With HISS, we obtain for N_O with an additional H near the a-SiO2/a-InGaZnO4 interface, model 2 (in the amorphous InGaZnO4, 1.5 Å away from interface 1) (remark: one site in one model; a metastable level in HSE06; the passivant doesn't stay bonded at the defect; a nearby site is lower; a lower state of another sort isn't counted; includes a wider rearrangement of the stack; an unsure charge correction; its depth differs with its charge; the same calculation in HSE06 missed its lab check) a thermodynamic transition level ε(+5/+4) relative to the valence band maximum of amorphous InGaZnO4 of 2.51 eV. With rev-vdW-DF2, we obtain for a C5H4Me adsorbate layer on the (100) facet of Ir (1.19 nm² surface supercell) (remark: not checked against measurements; a forced packing, past saturation) an E_form per adsorbate (mean, 4.2 nm⁻², reference states CH4(g), H2(g)) of 4.92 eV. With rev-vdW-DF2, we obtain for the reaction CH3CH(CH2)CH3* → CH3C(CH2)CH3* + H* on Al-terminated θ-CuAl2(001) precovered with 8.2 N per nm² (1.46 nm² cell) (remark: this method missed its lab check on clean surfaces' barriers; the surface itself rearranges; the layer rearranges into a higher form than its reference, and a lower one may exist; the layer has a lower arrangement that the search missed; the search may have missed a lower arrangement of the layer; may include a further rebuilding of the surface) an energy barrier for the surface reaction from the adsorbed initial state of 0.91 eV. Calculations on a Si vacancy near the interface of SiO2 on Si0.75Ge0.25(110) strained to Si (2.6 Å into the Si0.75Ge0.25 from interface 2, at a site bonded to 2 Ge + 2 Si) with TASK (remark: one site in one model; shallow levels aren't counted; includes a wider rearrangement of the stack) yield an equilibrium charge state with E_F = E_VBM of Si0.75Ge0.25 of 0.00 e and a lowest-energy charge state with the Fermi level at the Si0.75Ge0.25 CBM of -2 e. Calculations on the dissociation of adsorbed (CH3)2NNH2 to adsorbed N(CH3)2 and NH2 on the Ru(0001) surface with CH3 preadsorbed at a coverage of 5.9 nm⁻² (1.02 nm² surface supercell) with rev-vdW-DF2 (remark: this method missed its lab check on clean surfaces' barriers; any barrier to entering the layer is left out) yield an apparent activation energy relative to the gas-phase reactant of -0.45 eV. With DD-PBE0 on HSE06 geometries, we obtain for an Y dopant on a Zr site adjacent to a Cl dopant on an O site in baddeleyite (zirconia) (charge +1, spin 1/2, on the O site with 3 Zr at a mean 2.09 Å, about C1 symmetry, nucleus: Y with 6 O at 2.17 to 2.36 Å and 1 Cl at 2.74 Å, part of the defect, 3.76 Å from the atom with the most spin) (remark: this charge is never the stable one) a site spin magnetisation (Voronoi-cell integration) of -0.001 electrons. With harmonic transition-state theory on r2SCAN+rVV10//rev-vdW-DF2, we obtain for the reaction Co(acac)2* → Co(acac)* + acac* on Co/Si-terminated CoSi2(110) (acac: acetylacetonate) (remark: the same calculation in rev-vdW-DF2 missed its lab check on barriers; may be bound too weakly, as this method favours another spin) a lg(k_fwd/s⁻¹) at 200 °C of 8.1, a lg(k_fwd/s⁻¹) at 300 °C of 9.1, a lg(k_fwd/s⁻¹) at 400 °C of 9.7, a log10 of the backward rate constant in site⁻¹ s⁻¹ at 300 °C and unit coverages of -3.3 and a reactive sticking coefficient at 300 °C (log10) of 0.0. Calculations on the encounter complex in the gas-phase protolytic reaction of MoOCl3 with H2O2 yielding MoO(OOH)Cl2 and HCl (spin doublet) with PBE0-D3(BJ)//ωB97X-D3(BJ) (remark: not checked against measurements) yield a 298 K enthalpy referenced to the isolated reactants of -80.8 kJ mol⁻¹. Calculations on an interstitial Ar atom in orthorhombic lead zirconate with r2SCAN (remark: this charge state isn't settled) yield an Ar–O nearest-neighbour bond length for charge +2 of 2.53 Å, an Ar–O nearest-neighbour bond length for charge 0 of 2.55 Å and an Ar–O nearest-neighbour bond length for charge -2 of 2.52 Å. With ωB97M-V/C-PCM//B3LYP-D4, we obtain for the aqueous reaction SiF3(SiH(SiH3)2) + H2O2 → SiF3(OSiH(SiH3)2) + H2O (1 M undissociated species in pure water, implicit solvent only) (remark: checked against only a few measurements) a reaction Gibbs energy Δ_rG at 25 °C of -512.6 kJ mol⁻¹. With CCSD(T)//ωB97X-D3(BJ), we obtain for the gas-phase conversion of MoO2Cl2 to MoO2(PH2)Cl via protonolysis by PH3 with release of HCl (remark: the same calculation in ωB97M-V missed its lab check on transition metals' reaction enthalpies) a Δ_rH(298 K) of 77.1 kJ mol⁻¹. With r2SCAN on HSE06 geometries, we obtain for a Zr dopant on a Si site adjacent to a S dopant on an O site in α-quartz silica (charge +3, spin 1/2, about C1 symmetry, nucleus: O with 1 S at 1.58 Å and 1 Si at 1.74 Å, 1.58 Å from the atom with the most spin) (remark: in a test radical the isotropic part was over 25% off the all-electron value) an isotropic hyperfine interaction with the oxygen-17 nucleus of -30.2 MHz and an anisotropic ¹⁷O hyperfine coupling constant b (A∥ = a + 2b) of -30.5 MHz. With rev-vdW-DF2, we obtain for the band of the bend of GeH bonded to three Si (2 modes per cell) at the reacting site after the step PH3(g) → PH2* + H* (at the two atoms of one dimer (bare Si and bare Ge)) on bare Si(001)-2×1 (2.4 nm² supercell) (remark: not checked against measurements; the product may have lower forms) an IR intensity per cell from the dynamic dipole normal to the surface of 0.1 km/mol. Calculations on the 16 O atoms (those within 4 Å of the defect) at an O vacancy holding one H (charge -1; as H on metal; the missing O was bonded to 1 In, 2 Ga and 1 Zn; nearest metals In at 1.6 Å, Ga at 2.0 Å, Ga at 2.1 Å, Zn at 2.7 Å and Ga at 3.5 Å) in amorphous indium gallium zinc oxide with an atomic ratio of In:Ga:Zn = 2:3:1 with r2SCAN (remark: not checked against measurements; a learned potential made the glass; it may ionize in a larger cell; metals trap two of the electrons, and in HSE06 such forms are almost never as stable as charge +1; without the cell's charged background, about 0.2 eV higher per unit of positive charge) yield an average defect-induced change in the initial-state O 1s binding energy of the same atoms of -0.11 eV. With harmonic transition-state theory on optB88-vdW//rev-vdW-DF2, we obtain for the reaction N(CH3)2* → CH3NCH2* + H* on Al-terminated Al3Ti(110) precovered with 11.4 C per nm² (1.4 nm² cell) (remark: the same calculation in rev-vdW-DF2 missed its lab check on clean surfaces' barriers; the surface itself rearranges; an adsorbed state may be short-lived; the barrier may be too high, as the path starts above the reactants' lowest state; may include a further rebuilding of the surface) a lg(k_fwd/s⁻¹) at 200 °C of 1.7, a lg(k_fwd/s⁻¹) at 300 °C of 3.8 and a lg(k_fwd/s⁻¹) at 400 °C of 5.2. With rev-vdW-DF2, we obtain for the band of the C-H stretch of CH3 bonded to N (the higher in wavenumber of 2 such; one mode per cell) at the reacting site after the step SiMe3(NMe2) → SiMe3* + NMe2* on InP(110) (bare) (1.5 nm² supercell) (remark: the product may have lower forms) an average length of the stretching bonds of 1.112 Å.